Simulation summary

ScBr2I [C2/m]
functional: HSE06+BSE
binding energy of the lowest direct exciton: 1.158 eV
energy of the lowest bright exciton: 2.800 eV
refractive index at 589 nm with excitons: 2.357

Cs4IrS4 [C2/m]
functional: PET-OMat-S+D3(BJ) (machine-learned potential)
remark: not the ground state
volume: 35 Å³/atom

Rb2TiBrCl5 [I4mm]
functional: PET-OMat-S (machine-learned potential)
volume: 31 Å³/atom

Al2Se5 [C2/m], under 3 GPa
functional: rVV10
volume: 23 Å³/atom

chalcopyrite CuBSe2
functional: GLLB-SC
calculated smallest direct gap: 2.692 eV

Rh4Sb4SeS3 [R3], +1.5% isotropic strain within the (0001) plane
functional: hybrid DFT (HSE06)
calculated band gap: 1.3 eV

BaPd4O8 [R-3m]
functional: hybrid DFT (HSE06)
remark: doubtful: it includes the strain energy of another functional's geometry
formation energy: -0.6 eV/atom

Fe9Al2In [P-3m1]
functional: DFT (r2SCAN)
volume: 13 Å³/atom

GeSn4S2Te3 [I4/mmm]
functional: PET-OMat-S (machine-learned potential)
volume: 29 Å³/atom

In2Ga2SSe5 [Cm]
functional: PBE0
calculated band gap: 1.7 eV

Ca2AlNbO6 [Fm-3m]
functional: hybrid DFT (HSE06)
remark: doubtful: two programs disagree under PBEsol
hole mass (harmonic mean over directions): 1.105 m_e

Co4Pd3Ni3 [P3m1], +2% uniaxial strain parallel to [11-20]
functional: DFT-PBEsol
volume: 12 Å³/atom

carbon ditelluride [Cmce], under 3 GPa
functional: r²SCAN+D3(BJ)
remark: without LO-TO splitting
highest zone-center phonon: 1069 cm-1

Ti4FeCo3 [I4/mmm], 42% unlike-species pairs, I4/mmm ordering
functional: DFT (r2SCAN)
density of states within about 0.4 eV of the Fermi level: 0.555 states/eV per atom
spin polarisation near the Fermi level: 60.48 %
largest spin moment on one atom: 1.269 μB

C18H24N2O4 [P-1], under 1 GPa
functional: DFT (LDA)
remark: doubtful
electron effective mass: 1.12 m_e

rock-salt YSe [Fm-3m], -0.8% uniaxial strain along [001]
functional: DFT (LDA)
calculated band gap: 0.0 eV
experiment: unstrained YSe (Fm-3m): band gap 0 eV (a metal, no gap)

Sr2ZrBiO6 [P21/c]
functional: DFT-PBEsol
volume: 15 Å³/atom

NbPt2Se4Te2 [Cm], +1% uniaxial strain parallel to [010]
functional: r²SCAN+rVV10
lattice constant a: 19.08 Å
lattice constant b: 3.741 Å
lattice constant c: 6.014 Å
density: 8.163 g/cm³
mean distance to the nearest neighbour: 2.549 Å
shortest distance from Se to its first shell of neighbours: 2.444 Å

SrTlO6I [P312], -2% uniaxial strain parallel to [1-100]
functional: hybrid DFT (HSE06)
volume: 15 Å³/atom

BaMgPH [P4/nmm]
functional: DFT-PBEsol
bulk modulus: 42 GPa

ordered Ta1.5Nb0.5O5 [P1], +3% uniaxial strain parallel to [100]
functional: evGW0@r²SCAN
calculated smallest direct gap: 4.843 eV

BaCaHg2As2 [P-3m1]
functional: DFT-PBEsol
volume: 26 Å³/atom

Co4NiCu [P-6]
functional: DFT (LDA)
orbital moment of the most magnetic element: 0.068 μB
Poisson's ratio (Hill average): 0.315
longitudinal speed of sound in a polycrystal: 6.360 km/s
transverse speed of sound in a polycrystal: 3.303 km/s
elastic Debye temperature: 508.1 K

OsRhPtNi [Pmmm], +3.6% isotropic strain within the (010) plane
functional: AM05
calculated band gap: 0.0 eV